Simulation summary

| Formula | Space group | System | Functional | Result | observed |
|---|---|---|---|---|---|
| Al₅CuTe₈ | C2 | - | r²SCAN+rVV10 | mass per unit volume 4.79 g/cc; E_compound − E_competing phases -1 meV per atom; energy of cohesion 3.54 eV per atom | - |
| Sr₁₉O₂₀ | P4/n | - | DFT-r2SCAN | mass per unit volume 4.80 g/cc; E_compound − E_competing phases 90 meV per atom; energy of cohesion 5.15 eV per atom | - |
| Ni₆Tm₃Ge₂ | Im3̄m | - | DFT-r2SCAN | mass per unit volume 10.10 g/cc; E_compound − E_competing phases 22 meV per atom; density of states at the Fermi energy 0.28 per eV per atom | - |
| Mg2N | P63mc | - | r²SCAN+rVV10 | mass per unit volume 2.25 g/cc; E_compound − E_competing phases 158 meV per atom; energy of cohesion 3.45 eV per atom; density of states at the Fermi energy 0.24 per eV per atom | - |
| AlMgRb₂Ge₂ | Pmma | - | DFT-r2SCAN | mass per unit volume 3.08 g/cc; E_compound − E_competing phases 150 meV per atom; energy of cohesion 2.53 eV per atom; density of states at the Fermi energy 0.47 per eV per atom | - |
| BiLa₂TlO₇ | P4₁22 | - | DFT-r2SCAN | mass per unit volume 7.94 g/cc; E_compound − E_competing phases 6 meV per atom; energy of cohesion 5.15 eV per atom | - |
| Th₃Ca₂Na₃F₁₈ | Im3̄m | - | r²SCAN+rVV10 | mass per unit volume 5.52 g/cc; energy of cohesion 5.64 eV per atom | - |
| BiPb₂RbSe₄ | Pmm2 | - | r²SCAN+rVV10 | mass per unit volume 7.00 g/cc; E_compound − E_competing phases 114 meV per atom; energy of cohesion 3.23 eV per atom | - |
| Ga₃Rh₁₀Ti₇ | P4/mmm | - | DFT-r2SCAN | mass per unit volume 9.13 g/cc; E_compound − E_competing phases 12 meV per atom; energy of cohesion 5.67 eV per atom; density of states at the Fermi energy 0.65 per eV per atom | - |
| MoLiO₂ | P1̄ | - | DFT-r2SCAN | mass per unit volume 6.10 g/cc; E_compound − E_competing phases -9 meV per atom; energy of cohesion 5.33 eV per atom | - |
| Al₆ZnOs₄Si | P2 | - | DFT-r2SCAN | mass per unit volume 10.32 g/cc; energy of cohesion 5.52 eV per atom | - |
| Ba2Co2O5 | Imma | - | r²SCAN+U | mass per unit volume 6.08 g/cc | - |
| ZnCdTh₂As₂N₂ | P2/m | - | r²SCAN+rVV10 | mass per unit volume 8.58 g/cc; E_compound − E_competing phases 25 meV per atom; energy of cohesion 5.21 eV per atom | - |
| TiO2 | Pmmn | no spin | DFT-r2SCAN | mass per unit volume 3.86 g/cc; energy of cohesion 6.72 eV per atom | TiO2 (phase not stated): cohesive energy 1916 kJ/mol (atomization enthalpy from thermochemical formation enthalpies); TiO2 (rutile, P42/mnm): density 4.23 g/cm³ (from specific gravity) |
| Pd₂SrSi₂ | I4/mmm | - | DFT-r2SCAN | mass per unit volume 6.40 g/cc; E_compound − E_competing phases -12 meV per atom; energy of cohesion 4.63 eV per atom; density of states at the Fermi energy 0.54 per eV per atom | - |
| Zr₂CoGeTe₂ | P4̄m2 | - | DFT-r2SCAN | mass per unit volume 6.87 g/cc; E_compound − E_competing phases 240 meV per atom; energy of cohesion 4.71 eV per atom; density of states at the Fermi energy 0.19 per eV per atom | - |